crystal	space group	case	functional	remark	surface energy [J/m2]
Sr2CoWO6	I4/m	(100) surface, 8.3 Å film	LDA	not the ground state; doubtful: it includes the strain energy of another functional's geometry	1.55